Calculated properties

Ta3CrSe8, 2D slab by PBE => electronic DOS in a window of about ±0.4 eV centered on the Fermi energy 0.321 states/eV per atom, spin polarization around the Fermi energy -21.05 %, largest on-site spin moment 2.311 Bohr magnetons
Co3NiSi8 in Pmmm by r²SCAN => electronic DOS in a window of about ±0.4 eV centered on the Fermi energy 0.242 states/eV per atom
ThRhAl in P31m by optB88-vdW => electronic DOS in a window of about ±0.4 eV centered on the Fermi energy 0.669 states/eV per atom
Fe3NiB2 in Fmm2 by LDA => electronic DOS in a window of about ±0.4 eV centered on the Fermi energy 0.684 states/eV per atom, spin polarization around the Fermi energy -22.54 %, largest on-site spin moment 2.155 Bohr magnetons
Hf3ZrMoWN6 in R3 by LDA => electronic DOS in a window of about ±0.4 eV centered on the Fermi energy 0.413 states/eV per atom
Ti2ZrCN2 in P3m1, B substituting for N (B_N) (next to 6 Ti), B doping level: 12.5% by PBEsol => electronic DOS in a window of about ±0.4 eV centered on the Fermi energy 0.310 states/eV per atom
SnSi5C3Ge3 in P1, P substituting for Ge (site 1 of 3), 1 in 6 by PBE => electronic DOS in a window of about ±0.4 eV centered on the Fermi energy 0.168 states/eV per atom
RuCo2NiSi8 in Cm by WC => electronic DOS in a window of about ±0.4 eV centered on the Fermi energy 0.344 states/eV per atom